{"compound": "Mg2BeTeSe2", "space_group": "Imm2, #44", "method": "r2SCAN+rVV10", "density [g cm⁻³]": 3.82, "formation energy with respect to competing phases [meV/atom]": 49, "cohesion energy [eV atom⁻¹]": 3.67}
{"compound": "Li2ScAg11B4", "space_group": "P-3m1", "method": "PBEsol", "density [g cm⁻³]": 8.29, "formation energy with respect to competing phases [meV/atom]": 69, "Fermi-level density of states [per eV per atom]": 0.28}
{"compound": "Nb4ReN2", "space_group": "I4/mmm", "method": "r²SCAN", "density [g cm⁻³]": 10.39, "cohesion energy [eV atom⁻¹]": 6.94, "Fermi-level density of states [per eV per atom]": 0.50}
{"compound": "Ho3Sc2Al4", "space_group": "P63/mcm, #193", "method": "r²SCAN", "density [g cm⁻³]": 5.61, "formation energy with respect to competing phases [meV/atom]": 69, "Fermi-level density of states [per eV per atom]": 0.79}